* bare (0001) surface of α-Al2O3, surface O atom (bonded to 4 Al; level with the adsorbate-free surface's top heavy atom) beside reacted SiI4 (split into I3Si (on Al and O) and I (on Al)), coverage 0.73 per nm²: r²SCAN+rVV10 (remark: other products may be lower) shortest O-Al bond distance 1.77 Å, longest O–Al bond length 2.12 Å